First-principles data

| Formula | Case | Theory | Remark | ΔEB(O 1s, initial state) with respect to the pristine-film O average [eV] | Initial-state oxygen 1s core-electron binding energy minus that of the same atom without the defect [eV] |
|---|---|---|---|---|---|
| amorphous InGaZnO₄ | O atom (bonded to 2 Ga and 2 Zn; 3.41 Å from the defect) at an O vacancy holding two H (charge 0; as two H on metals; the missing O was bonded to 2 Ga and 1 Zn; nearest metals Ga at 1.9 Å, Zn at 2.1 Å, Ga at 2.5 Å, Ga at 3.1 Å and Zn at 3.4 Å) | DFT-r2SCAN | not checked against measurements; a learned potential made the glass; with the core hole its sign may differ | 1.03 | 0.33 |